Relaxed structures from a DFT study of these cases:
- MoO2Cl2 adsorbed on a full inhibitor layer of 1,2-ethanedithiol (bound by ethanedithiol → C2H5S2* + ½ H2; 3.4 per nm²) on bare TiN(100)
- the reaction MoO2Cl2 → MoO2Cl* + Cl* at a full inhibitor layer of 1,2-ethanedithiol (bound by ethanedithiol → C2H5S2* + ½ H2; 3.4 per nm²) on bare TiN(100)
- the reaction [C2H4S2]H* + MoO2Cl2 → [C2H4S2]MoO2Cl* + HCl at a full inhibitor layer of 1,2-ethanedithiol (bound by ethanedithiol → C2H5S2* + ½ H2; 3.4 per nm²) on bare TiN(100)
- MoO2Cl2 adsorbed on a full inhibitor layer of 1,2-ethanedithiol (bound by ethanedithiol → C2H5S2* + ½ H2; 3.4 per nm²), less one molecule per cell, on bare TiN(100)
- the reaction MoO2Cl2 → MoO2Cl* + Cl* at a full inhibitor layer of 1,2-ethanedithiol (bound by ethanedithiol → C2H5S2* + ½ H2; 3.4 per nm²), less one molecule per cell, on bare TiN(100)

They can include metastable forms and reference structures, such as a clean host or a free molecule. Learned potentials proposed many of the starting structures, and made any amorphous part.

A slab (C10Cl2H25MoN80O2S10Ti80), relaxed in r2SCAN+rVV10 with the first 80 atoms held:
210
Lattice="13.3585 0 0 0 13.3585 0 0 0 25" pbc="T T F"
N 0 0 6
N 6.679 0 6
Ti 4.676 0.668 6
Ti 11.355 0.668 6
N 2.672 1.336 6
N 9.351 1.336 6
Ti 0.668 2.004 6
Ti 7.347 2.004 6
N 5.343 2.672 6
N 12.023 2.672 6
Ti 3.34 3.34 6
Ti 10.019 3.34 6
N 1.336 4.008 6
N 8.015 4.008 6
Ti 6.011 4.676 6
Ti 12.691 4.676 6
N 4.008 5.343 6
N 10.687 5.343 6
Ti 2.004 6.011 6
Ti 8.683 6.011 6
N 0 6.679 6
N 6.679 6.679 6
Ti 4.676 7.347 6
Ti 11.355 7.347 6
N 2.672 8.015 6
N 9.351 8.015 6
Ti 0.668 8.683 6
Ti 7.347 8.683 6
N 5.343 9.351 6
N 12.023 9.351 6
Ti 3.34 10.019 6
Ti 10.019 10.019 6
N 1.336 10.687 6
N 8.015 10.687 6
Ti 6.011 11.355 6
Ti 12.691 11.355 6
N 4.008 12.023 6
N 10.687 12.023 6
Ti 2.004 12.691 6
Ti 8.683 12.691 6
Ti 0 0 8.112
Ti 6.679 0 8.112
N 4.676 0.668 8.112
N 11.355 0.668 8.112
Ti 2.672 1.336 8.112
Ti 9.351 1.336 8.112
N 0.668 2.004 8.112
N 7.347 2.004 8.112
Ti 5.343 2.672 8.112
Ti 12.023 2.672 8.112
N 3.34 3.34 8.112
N 10.019 3.34 8.112
Ti 1.336 4.008 8.112
Ti 8.015 4.008 8.112
N 6.011 4.676 8.112
N 12.691 4.676 8.112
Ti 4.008 5.343 8.112
Ti 10.687 5.343 8.112
N 2.004 6.011 8.112
N 8.683 6.011 8.112
Ti 0 6.679 8.112
Ti 6.679 6.679 8.112
N 4.676 7.347 8.112
N 11.355 7.347 8.112
Ti 2.672 8.015 8.112
Ti 9.351 8.015 8.112
N 0.668 8.683 8.112
N 7.347 8.683 8.112
Ti 5.343 9.351 8.112
Ti 12.023 9.351 8.112
N 3.34 10.019 8.112
N 10.019 10.019 8.112
Ti 1.336 10.687 8.112
Ti 8.015 10.687 8.112
N 6.011 11.355 8.112
N 12.691 11.355 8.112
Ti 4.008 12.023 8.112
Ti 10.687 12.023 8.112
N 2.004 12.691 8.112
N 8.683 12.691 8.112
Ti 11.326 0.648 10.227
N 2.676 1.34 10.244
N 9.351 1.336 10.247
Ti 7.356 1.971 10.229
Ti 3.323 3.331 10.224
Ti 10.011 3.339 10.219
N 8.009 3.999 10.236
Ti 6.015 4.685 10.218
Ti 12.697 4.69 10.236
N 3.996 5.342 10.237
N 10.684 5.34 10.24
Ti 1.973 6.002 10.24
Ti 8.67 6.006 10.222
N 6.677 6.676 10.241
Ti 4.683 7.34 10.218
Ti 11.366 7.341 10.214
N 2.673 8.009 10.232
N 9.355 8.018 10.233
Ti 0.676 8.693 10.232
Ti 7.344 8.667 10.211
N 5.344 9.354 10.231
Ti 3.332 10.024 10.214
Ti 10.03 10.043 10.248
Ti 12.692 11.342 10.246
Ti 2.02 12.703 10.226
Ti 8.691 12.69 10.24
N 13.356 0.007 10.257
Ti 4.67 0.666 10.265
Ti 0.69 2.035 10.257
N 5.346 2.669 10.254
N 12.024 2.67 10.254
N 1.331 4.015 10.264
N 13.355 6.691 10.277
N 12.025 9.349 10.267
N 1.338 10.696 10.265
N 8.016 10.682 10.255
Ti 6.02 11.373 10.257
N 4.011 12.024 10.266
N 10.692 12.018 10.267
N 6.677 13.352 10.266
Ti 13.356 0 12.247
Ti 3.995 5.337 12.226
Ti 9.353 8.005 12.213
Ti 5.352 9.343 12.215
N 11.369 0.672 12.32
Ti 2.696 1.382 12.337
N 7.341 2.001 12.282
Ti 5.366 2.675 12.305
Ti 12.025 2.672 12.254
N 3.359 3.357 12.3
N 10.012 3.354 12.309
Ti 7.996 4.017 12.255
N 5.993 4.698 12.281
N 12.672 4.684 12.346
Ti 10.677 5.337 12.313
N 1.999 6.03 12.334
N 8.681 6.007 12.322
N 4.677 7.34 12.328
N 11.296 7.326 12.256
Ti 2.689 8.017 12.303
N 0.72 8.714 12.286
N 7.346 8.661 12.307
N 3.374 9.979 12.261
Ti 7.996 10.654 12.326
Ti 3.982 11.999 12.349
N 1.987 12.737 12.274
N 8.688 12.676 12.271
N 4.686 0.663 12.396
N 0.655 2.014 12.394
Ti 6.674 6.672 12.408
Ti 13.327 6.723 12.367
Ti 12.047 9.351 12.374
N 10.027 9.991 12.363
Ti 1.365 10.694 12.357
N 5.998 11.329 12.396
N 12.704 11.356 12.392
Ti 10.676 11.996 12.398
Ti 6.683 13.325 12.369
Ti 9.36 1.387 12.456
Ti 1.307 4.032 12.472
O 9.31 1.43 14.301
O 10.387 12.023 14.496
S 12.713 8.22 14.576
S 2.459 11.534 14.611
S 6.547 3.252 14.679
S 1.552 4.532 14.845
H 4.588 5.492 14.763
H 0.662 1.52 14.879
S 3.052 1.597 14.925
S 10.539 5 14.936
S 6.753 6.613 14.899
S 2.85 7.847 14.904
H 10.348 7.845 14.922
H 7.231 8.821 14.887
H 4.598 9.469 14.923
S 8.057 9.905 14.945
S 7.257 13.152 14.977
H 3.052 0.231 15.067
H 9.261 5.436 15.091
H 5.508 11.586 15.247
H 6.825 2.1 15.342
H 1.597 8.229 15.276
Mo 9.683 13.332 15.39
C 5.372 5.593 15.521
C 11.251 7.687 15.519
C 1.384 1.812 15.637
C 3.797 9.227 15.629
C 6.327 11.894 15.901
Cl 11.674 1.127 15.96
C 5.787 4.222 16.017
C 11.333 6.246 16.007
C 2.98 10.453 15.981
C 1.146 3.238 16.072
H 12.371 5.914 16.089
H 0.091 3.328 16.346
C 7.184 10.722 16.329
H 4.909 3.674 16.369
H 4.904 6.124 16.353
H 11.169 8.363 16.373
H 1.289 1.127 16.481
H 4.273 8.824 16.528
H 2.083 10.161 16.533
H 3.577 11.079 16.651
H 6.523 4.304 16.818
H 6.584 9.946 16.81
H 5.904 12.372 16.789
H 1.745 3.472 16.955
H 10.858 6.133 16.983
H 7.947 11.055 17.029
Cl 9.288 13.091 17.692

A slab (C10Cl2H25MoN80O2S10Ti80), relaxed in r2SCAN+rVV10 with the first 80 atoms held:
210
Lattice="13.3585 0 0 0 13.3585 0 0 0 25" pbc="T T F"
N 0 0 6
N 6.679 0 6
Ti 4.676 0.668 6
Ti 11.355 0.668 6
N 2.672 1.336 6
N 9.351 1.336 6
Ti 0.668 2.004 6
Ti 7.347 2.004 6
N 5.343 2.672 6
N 12.023 2.672 6
Ti 3.34 3.34 6
Ti 10.019 3.34 6
N 1.336 4.008 6
N 8.015 4.008 6
Ti 6.011 4.676 6
Ti 12.691 4.676 6
N 4.008 5.343 6
N 10.687 5.343 6
Ti 2.004 6.011 6
Ti 8.683 6.011 6
N 0 6.679 6
N 6.679 6.679 6
Ti 4.676 7.347 6
Ti 11.355 7.347 6
N 2.672 8.015 6
N 9.351 8.015 6
Ti 0.668 8.683 6
Ti 7.347 8.683 6
N 5.343 9.351 6
N 12.023 9.351 6
Ti 3.34 10.019 6
Ti 10.019 10.019 6
N 1.336 10.687 6
N 8.015 10.687 6
Ti 6.011 11.355 6
Ti 12.691 11.355 6
N 4.008 12.023 6
N 10.687 12.023 6
Ti 2.004 12.691 6
Ti 8.683 12.691 6
Ti 0 0 8.112
Ti 6.679 0 8.112
N 4.676 0.668 8.112
N 11.355 0.668 8.112
Ti 2.672 1.336 8.112
Ti 9.351 1.336 8.112
N 0.668 2.004 8.112
N 7.347 2.004 8.112
Ti 5.343 2.672 8.112
Ti 12.023 2.672 8.112
N 3.34 3.34 8.112
N 10.019 3.34 8.112
Ti 1.336 4.008 8.112
Ti 8.015 4.008 8.112
N 6.011 4.676 8.112
N 12.691 4.676 8.112
Ti 4.008 5.343 8.112
Ti 10.687 5.343 8.112
N 2.004 6.011 8.112
N 8.683 6.011 8.112
Ti 0 6.679 8.112
Ti 6.679 6.679 8.112
N 4.676 7.347 8.112
N 11.355 7.347 8.112
Ti 2.672 8.015 8.112
Ti 9.351 8.015 8.112
N 0.668 8.683 8.112
N 7.347 8.683 8.112
Ti 5.343 9.351 8.112
Ti 12.023 9.351 8.112
N 3.34 10.019 8.112
N 10.019 10.019 8.112
Ti 1.336 10.687 8.112
Ti 8.015 10.687 8.112
N 6.011 11.355 8.112
N 12.691 11.355 8.112
Ti 4.008 12.023 8.112
Ti 10.687 12.023 8.112
N 2.004 12.691 8.112
N 8.683 12.691 8.112
Ti 11.326 0.65 10.237
N 2.673 1.339 10.241
Ti 7.359 1.975 10.225
Ti 3.319 3.334 10.223
Ti 10.012 3.328 10.222
N 8.01 3.999 10.237
Ti 6.008 4.681 10.219
Ti 12.7 4.684 10.236
N 3.997 5.348 10.243
N 10.685 5.334 10.238
Ti 1.979 6.009 10.25
Ti 8.673 6.004 10.216
N 6.676 6.674 10.244
Ti 11.37 7.336 10.207
Ti 4.686 7.354 10.239
N 2.675 8.01 10.244
N 9.353 8.015 10.228
Ti 0.68 8.699 10.236
Ti 7.33 8.666 10.213
N 5.343 9.356 10.243
Ti 3.336 10.011 10.229
Ti 10.03 10.034 10.239
Ti 12.697 11.34 10.239
Ti 6.019 11.365 10.231
Ti 2.003 12.699 10.218
Ti 8.688 12.706 10.24
N 13.352 0.007 10.259
Ti 4.673 0.681 10.258
N 9.351 1.334 10.256
Ti 0.689 2.032 10.259
N 5.345 2.674 10.25
N 12.024 2.667 10.254
N 1.332 4.016 10.265
N 0 6.69 10.277
N 12.026 9.346 10.262
N 1.341 10.694 10.261
N 8.018 10.686 10.254
N 4.007 12.027 10.253
N 10.69 12.017 10.266
N 6.675 13.354 10.255
Ti 8.002 4.007 12.246
Ti 3.994 5.346 12.236
N 11.297 7.319 12.241
Ti 9.353 8.004 12.205
N 11.36 0.661 12.349
Ti 2.697 1.375 12.333
N 7.337 2.002 12.274
Ti 5.356 2.685 12.309
Ti 12.02 2.666 12.255
N 10.013 3.346 12.317
N 3.358 3.355 12.305
N 5.997 4.694 12.279
N 12.675 4.679 12.339
Ti 10.679 5.338 12.306
N 1.999 6.033 12.347
N 8.693 6.002 12.309
Ti 2.692 8.039 12.327
N 0.711 8.713 12.3
N 7.358 8.654 12.297
Ti 5.365 9.356 12.28
N 3.372 10.009 12.305
Ti 8.013 10.665 12.293
N 5.994 11.362 12.297
Ti 3.979 12.011 12.274
Ti 10.673 11.99 12.341
N 1.998 12.731 12.273
N 8.692 12.676 12.31
Ti 13.357 13.351 12.257
N 4.679 0.668 12.384
N 0.654 2.01 12.391
Ti 6.689 6.656 12.397
Ti 13.326 6.715 12.357
N 4.687 7.342 12.36
Ti 12.045 9.344 12.364
N 10.017 9.979 12.351
Ti 1.349 10.697 12.397
N 12.694 11.348 12.363
Ti 6.664 13.328 12.364
Ti 9.354 1.357 12.518
Ti 1.31 4.026 12.474
O 9.223 1.49 14.349
S 12.602 8.206 14.599
S 6.43 3.198 14.709
H 10.209 7.808 14.713
S 6.814 9.87 14.69
S 1.971 11.482 14.695
H 0.615 1.504 14.84
H 4.69 5.674 14.797
S 3.004 1.505 14.932
S 1.56 4.498 14.851
S 10.612 4.953 14.93
S 6.996 6.412 14.886
S 2.792 7.799 14.943
S 7.033 13.173 14.925
H 9.268 5.142 15.035
Cl 10.278 11.508 14.995
H 2.94 0.142 15.054
H 7.044 8.573 15.121
H 6.563 1.995 15.338
H 1.483 7.667 15.267
C 11.05 7.726 15.415
C 1.33 1.77 15.614
C 5.481 5.636 15.55
H 4.063 9.69 15.553
H 5.029 12.037 15.565
Mo 9.406 0.248 15.718
Cl 11.677 0.939 15.925
C 5.676 4.206 16.021
C 11.083 6.335 16.031
C 3.15 9.263 15.973
C 6.024 12.121 16.015
C 1.12 3.197 16.06
C 2.046 10.299 16.071
H 10.868 8.469 16.195
H 1.069 9.823 16.179
H 0.064 3.303 16.322
H 4.711 3.769 16.288
C 6.622 10.753 16.27
H 1.199 1.078 16.447
H 12.088 6.09 16.379
H 5.117 6.23 16.391
H 7.61 10.84 16.726
H 6.355 4.163 16.874
H 10.4 6.267 16.879
H 5.973 10.165 16.924
H 1.714 3.409 16.952
H 3.381 8.864 16.965
H 2.222 10.897 16.97
H 5.929 12.654 16.963
O 8.874 0.499 17.288

A slab (C10Cl2H25MoN80O2S10Ti80), relaxed in r2SCAN+rVV10 with the first 80 atoms held:
210
Lattice="13.3585 0 0 0 13.3585 0 0 0 25" pbc="T T F"
N 0 0 6
N 6.679 0 6
Ti 4.676 0.668 6
Ti 11.355 0.668 6
N 2.672 1.336 6
N 9.351 1.336 6
Ti 0.668 2.004 6
Ti 7.347 2.004 6
N 5.343 2.672 6
N 12.023 2.672 6
Ti 3.34 3.34 6
Ti 10.019 3.34 6
N 1.336 4.008 6
N 8.015 4.008 6
Ti 6.011 4.676 6
Ti 12.691 4.676 6
N 4.008 5.343 6
N 10.687 5.343 6
Ti 2.004 6.011 6
Ti 8.683 6.011 6
N 0 6.679 6
N 6.679 6.679 6
Ti 4.676 7.347 6
Ti 11.355 7.347 6
N 2.672 8.015 6
N 9.351 8.015 6
Ti 0.668 8.683 6
Ti 7.347 8.683 6
N 5.343 9.351 6
N 12.023 9.351 6
Ti 3.34 10.019 6
Ti 10.019 10.019 6
N 1.336 10.687 6
N 8.015 10.687 6
Ti 6.011 11.355 6
Ti 12.691 11.355 6
N 4.008 12.023 6
N 10.687 12.023 6
Ti 2.004 12.691 6
Ti 8.683 12.691 6
Ti 0 0 8.112
Ti 6.679 0 8.112
N 4.676 0.668 8.112
N 11.355 0.668 8.112
Ti 2.672 1.336 8.112
Ti 9.351 1.336 8.112
N 0.668 2.004 8.112
N 7.347 2.004 8.112
Ti 5.343 2.672 8.112
Ti 12.023 2.672 8.112
N 3.34 3.34 8.112
N 10.019 3.34 8.112
Ti 1.336 4.008 8.112
Ti 8.015 4.008 8.112
N 6.011 4.676 8.112
N 12.691 4.676 8.112
Ti 4.008 5.343 8.112
Ti 10.687 5.343 8.112
N 2.004 6.011 8.112
N 8.683 6.011 8.112
Ti 0 6.679 8.112
Ti 6.679 6.679 8.112
N 4.676 7.347 8.112
N 11.355 7.347 8.112
Ti 2.672 8.015 8.112
Ti 9.351 8.015 8.112
N 0.668 8.683 8.112
N 7.347 8.683 8.112
Ti 5.343 9.351 8.112
Ti 12.023 9.351 8.112
N 3.34 10.019 8.112
N 10.019 10.019 8.112
Ti 1.336 10.687 8.112
Ti 8.015 10.687 8.112
N 6.011 11.355 8.112
N 12.691 11.355 8.112
Ti 4.008 12.023 8.112
Ti 10.687 12.023 8.112
N 2.004 12.691 8.112
N 8.683 12.691 8.112
Ti 11.346 0.636 10.223
N 9.353 1.338 10.24
Ti 7.347 1.973 10.236
N 12.024 2.673 10.243
Ti 3.324 3.326 10.232
Ti 10.009 3.341 10.216
N 8.009 3.997 10.238
Ti 6.019 4.682 10.22
Ti 12.703 4.693 10.229
N 4 5.34 10.236
N 10.684 5.34 10.237
Ti 1.977 6.007 10.23
Ti 8.667 6.002 10.222
N 6.678 6.674 10.243
Ti 4.684 7.341 10.216
Ti 11.366 7.336 10.212
N 2.676 8.013 10.229
N 9.354 8.014 10.231
Ti 0.677 8.693 10.231
Ti 7.342 8.667 10.212
N 5.344 9.357 10.23
Ti 3.333 10.033 10.218
Ti 10.032 10.036 10.228
N 8.015 10.68 10.247
Ti 12.702 11.357 10.248
N 10.691 12.011 10.248
Ti 8.688 12.694 10.24
N 13.354 0.007 10.284
Ti 4.667 0.662 10.28
N 2.674 1.339 10.259
Ti 0.683 2.016 10.263
N 5.343 2.666 10.261
N 1.333 4.011 10.261
N 13.356 6.693 10.274
N 12.029 9.35 10.264
N 1.341 10.699 10.271
Ti 6.018 11.376 10.257
N 4.004 12.029 10.277
Ti 1.998 12.715 10.255
N 6.677 13.353 10.276
N 11.347 0.667 12.248
Ti 12.034 2.686 12.233
Ti 4.006 5.339 12.221
Ti 9.351 8.004 12.211
Ti 5.352 9.341 12.214
N 7.362 1.988 12.307
Ti 5.361 2.663 12.315
N 3.357 3.361 12.312
N 10.017 3.361 12.294
Ti 7.999 4.012 12.263
N 5.995 4.696 12.281
N 12.674 4.689 12.341
Ti 10.679 5.337 12.306
N 2.007 6.035 12.328
N 8.681 6.004 12.327
N 4.679 7.342 12.325
N 11.296 7.324 12.256
Ti 2.689 8.015 12.296
N 0.724 8.715 12.283
N 7.344 8.658 12.314
N 3.374 9.978 12.256
N 10.027 9.971 12.311
Ti 7.993 10.661 12.313
N 1.972 12.739 12.3
N 8.697 12.681 12.277
Ti 13.304 0 12.407
N 4.682 0.664 12.412
Ti 2.647 1.389 12.359
Ti 9.386 1.381 12.396
N 0.647 2.032 12.385
Ti 6.674 6.674 12.418
Ti 13.325 6.723 12.367
Ti 12.055 9.338 12.365
Ti 1.369 10.705 12.36
N 6.002 11.33 12.408
N 12.698 11.337 12.381
Ti 3.999 12.008 12.374
Ti 10.662 11.956 12.379
Ti 6.708 13.327 12.387
Ti 1.326 4.069 12.466
O 9.671 1.54 14.318
O 10.349 11.762 14.392
S 12.738 8.209 14.566
S 2.572 11.54 14.611
S 6.606 3.248 14.661
S 1.504 4.517 14.846
H 4.598 5.408 14.765
H 4.689 9.434 14.803
Cl 12.625 0.196 14.913
S 10.593 4.979 14.936
S 6.716 6.624 14.912
S 2.879 7.873 14.903
S 8.138 9.838 14.875
S 3.094 1.596 14.97
H 0.118 2.545 14.978
H 10.38 7.828 14.958
H 7.122 8.94 14.955
S 7.528 13.198 15.017
H 2.968 0.235 15.139
H 9.313 5.388 15.12
Mo 9.98 13.309 15.143
H 6.949 2.1 15.307
H 1.661 8.349 15.276
C 5.377 5.546 15.525
C 11.296 7.666 15.533
C 3.928 9.215 15.56
H 5.855 11.625 15.622
C 0.785 3.059 15.665
C 5.852 4.193 16.02
C 11.39 6.223 16.009
C 3.177 10.47 15.953
H 12.43 5.896 16.077
C 6.779 11.95 16.108
C 1.812 2.085 16.197
H 5.005 3.611 16.393
H 4.884 6.056 16.356
H 11.235 8.335 16.395
H 4.452 8.796 16.423
C 7.709 10.784 16.373
H 1.324 1.168 16.532
H 0.181 3.405 16.51
H 2.318 10.213 16.578
H 3.842 11.087 16.565
H 6.603 4.307 16.803
H 8.646 11.139 16.802
H 2.366 2.527 17.026
H 10.925 6.098 16.989
H 7.264 10.07 17.07
H 6.528 12.434 17.056
Cl 10.133 0.053 17.462

A slab (C10H25N80S10Ti80), relaxed in r2SCAN+rVV10 with the first 80 atoms held:
205
Lattice="13.3585 0 0 0 13.3585 0 0 0 25" pbc="T T F"
N 0 0 6
N 6.679 0 6
Ti 4.676 0.668 6
Ti 11.355 0.668 6
N 2.672 1.336 6
N 9.351 1.336 6
Ti 0.668 2.004 6
Ti 7.347 2.004 6
N 5.343 2.672 6
N 12.023 2.672 6
Ti 3.34 3.34 6
Ti 10.019 3.34 6
N 1.336 4.008 6
N 8.015 4.008 6
Ti 6.011 4.676 6
Ti 12.691 4.676 6
N 4.008 5.343 6
N 10.687 5.343 6
Ti 2.004 6.011 6
Ti 8.683 6.011 6
N 0 6.679 6
N 6.679 6.679 6
Ti 4.676 7.347 6
Ti 11.355 7.347 6
N 2.672 8.015 6
N 9.351 8.015 6
Ti 0.668 8.683 6
Ti 7.347 8.683 6
N 5.343 9.351 6
N 12.023 9.351 6
Ti 3.34 10.019 6
Ti 10.019 10.019 6
N 1.336 10.687 6
N 8.015 10.687 6
Ti 6.011 11.355 6
Ti 12.691 11.355 6
N 4.008 12.023 6
N 10.687 12.023 6
Ti 2.004 12.691 6
Ti 8.683 12.691 6
Ti 0 0 8.112
Ti 6.679 0 8.112
N 4.676 0.668 8.112
N 11.355 0.668 8.112
Ti 2.672 1.336 8.112
Ti 9.351 1.336 8.112
N 0.668 2.004 8.112
N 7.347 2.004 8.112
Ti 5.343 2.672 8.112
Ti 12.023 2.672 8.112
N 3.34 3.34 8.112
N 10.019 3.34 8.112
Ti 1.336 4.008 8.112
Ti 8.015 4.008 8.112
N 6.011 4.676 8.112
N 12.691 4.676 8.112
Ti 4.008 5.343 8.112
Ti 10.687 5.343 8.112
N 2.004 6.011 8.112
N 8.683 6.011 8.112
Ti 0 6.679 8.112
Ti 6.679 6.679 8.112
N 4.676 7.347 8.112
N 11.355 7.347 8.112
Ti 2.672 8.015 8.112
Ti 9.351 8.015 8.112
N 0.668 8.683 8.112
N 7.347 8.683 8.112
Ti 5.343 9.351 8.112
Ti 12.023 9.351 8.112
N 3.34 10.019 8.112
N 10.019 10.019 8.112
Ti 1.336 10.687 8.112
Ti 8.015 10.687 8.112
N 6.011 11.355 8.112
N 12.691 11.355 8.112
Ti 4.008 12.023 8.112
Ti 10.687 12.023 8.112
N 2.004 12.691 8.112
N 8.683 12.691 8.112
N 0.004 0.005 10.246
Ti 11.354 0.66 10.22
N 2.679 1.341 10.248
N 9.347 1.332 10.242
Ti 0.69 2.035 10.245
Ti 7.327 1.974 10.24
N 12.022 2.674 10.239
Ti 3.332 3.331 10.233
Ti 10.012 3.355 10.232
N 8.011 3.996 10.241
Ti 6.023 4.687 10.218
Ti 12.697 4.684 10.231
N 4 5.343 10.238
N 10.683 5.342 10.238
Ti 1.975 6.005 10.244
Ti 8.668 6.006 10.224
N 6.679 6.68 10.245
Ti 4.682 7.342 10.221
Ti 11.363 7.335 10.215
N 2.674 8.009 10.232
N 9.353 8.014 10.233
Ti 0.676 8.692 10.231
Ti 7.346 8.676 10.218
N 5.344 9.357 10.236
Ti 3.327 10.018 10.22
Ti 10.025 10.023 10.24
N 8.015 10.678 10.248
Ti 12.712 11.331 10.232
N 10.692 12.018 10.246
Ti 2.016 12.705 10.224
Ti 8.663 12.675 10.224
Ti 4.676 0.667 10.259
N 5.34 2.673 10.257
N 1.335 4.016 10.262
N 13.355 6.689 10.271
N 12.026 9.345 10.262
N 1.343 10.693 10.262
Ti 6.02 11.38 10.259
N 4.008 12.023 10.265
N 6.673 13.354 10.263
Ti 9.358 1.324 12.233
Ti 12.021 2.672 12.229
Ti 4.003 5.342 12.225
Ti 9.355 8.009 12.214
Ti 5.356 9.343 12.22
Ti 10.697 12.004 12.239
Ti 13.353 13.354 12.234
Ti 2.668 1.383 12.334
N 7.363 1.984 12.328
Ti 5.367 2.684 12.314
N 3.353 3.365 12.323
Ti 8.005 4.005 12.266
N 6 4.707 12.273
N 12.667 4.683 12.33
Ti 10.675 5.328 12.308
N 8.685 6.005 12.321
Ti 13.318 6.72 12.346
N 4.682 7.345 12.339
N 11.298 7.325 12.258
Ti 2.682 8.011 12.304
N 0.711 8.708 12.29
N 7.35 8.674 12.321
N 3.374 9.985 12.275
Ti 8.014 10.683 12.325
Ti 3.973 12.004 12.323
N 1.987 12.731 12.276
N 8.713 12.675 12.312
N 4.672 0.668 12.373
N 11.356 0.664 12.384
N 0.652 2.01 12.367
N 10.009 3.318 12.365
N 1.998 6.021 12.363
Ti 6.684 6.68 12.408
Ti 12.044 9.348 12.366
N 10.033 10.007 12.375
Ti 1.358 10.692 12.362
N 5.997 11.335 12.387
N 12.698 11.358 12.391
Ti 6.665 13.338 12.436
Ti 1.321 4.048 12.46
S 12.646 8.252 14.613
H 0.067 2.155 14.731
S 6.542 3.307 14.689
S 2.324 11.494 14.653
H 4.644 5.609 14.788
S 3.115 1.537 14.94
S 1.305 4.227 14.909
S 10.55 5.013 14.947
S 6.827 6.671 14.907
S 2.754 7.798 14.899
H 10.273 7.844 14.854
H 5.41 11.523 14.945
S 6.98 13.354 14.899
H 7.522 8.986 14.992
H 4.469 9.438 15.028
S 8.146 10.196 15.005
H 3.197 0.178 15.071
H 9.242 5.371 15.058
H 1.478 8.153 15.23
H 6.645 2.065 15.288
C 0.62 2.653 15.531
C 5.43 5.683 15.548
C 11.149 7.729 15.504
C 3.643 9.177 15.694
C 6.08 11.983 15.676
C 5.81 4.295 16.03
C 11.221 6.307 16.046
C 2.788 10.387 16.024
C 1.681 1.714 16.072
H 1.279 0.711 16.239
H 12.254 6.005 16.228
H 13.274 2.883 16.335
H 11.007 8.429 16.33
C 7.04 10.966 16.255
H 4.918 3.766 16.377
H 4.982 6.221 16.387
H 1.874 10.068 16.533
H 5.465 12.391 16.486
H 4.078 8.771 16.612
H 3.351 11.008 16.726
H 6.545 4.356 16.835
H 6.522 10.14 16.75
H 2.087 2.1 17.009
H 10.661 6.215 16.979
H 7.702 11.443 16.978
